Computed values

C–Rh pair (neutral atoms, isolated), lowest electronic state found, relative to the separated-atom limit by scalar-relativistic r2SCAN (remark: not checked against measurements) => interaction energy ΔE$_{int}$ at 0.45 Å 750.8 eV, interaction energy ΔE$_{int}$ at 0.5 Å 557.5 eV, interaction energy ΔE$_{int}$ at 0.6 Å 316.9 eV, interaction energy ΔE$_{int}$ at 0.7 Å 175.9 eV, interaction energy ΔE$_{int}$ at 0.8 Å 94.79 eV, interaction energy ΔE$_{int}$ at 0.9 Å 49.76 eV
Sc–Ti pair (neutral atoms, isolated), lowest electronic state found, relative to the separated-atom limit by scalar-relativistic r2SCAN (remark: not checked against measurements) => interaction energy ΔE$_{int}$ at 0.5 Å 920.5 eV, interaction energy ΔE$_{int}$ at 0.6 Å 537.2 eV, interaction energy ΔE$_{int}$ at 0.7 Å 305.2 eV
Ba–Os pair (neutral atoms, isolated), lowest electronic state found, relative to the separated-atom limit by scalar-relativistic r2SCAN (remark: not checked against measurements) => interaction energy ΔE$_{int}$ at 0.4 Å 8875.8 eV, interaction energy ΔE$_{int}$ at 0.45 Å 6171.2 eV, interaction energy ΔE$_{int}$ at 0.5 Å 4445.0 eV, interaction energy ΔE$_{int}$ at 0.6 Å 2457.1 eV, interaction energy ΔE$_{int}$ at 0.7 Å 1411.4 eV, interaction energy ΔE$_{int}$ at 0.8 Å 840.0 eV
F–Ir pair (neutral atoms, isolated), lowest electronic state found, relative to the separated-atom limit by scalar-relativistic MP2 (remark: not checked against measurements) => interaction energy ΔE$_{int}$ at 0.2 Å 10766.0 eV, interaction energy ΔE$_{int}$ at 0.3 Å 4271.2 eV, interaction energy ΔE$_{int}$ at 0.35 Å 2842.4 eV, interaction energy ΔE$_{int}$ at 0.4 Å 1967.3 eV, interaction energy ΔE$_{int}$ at 0.45 Å 1403.8 eV, interaction energy ΔE$_{int}$ at 0.5 Å 1019.4 eV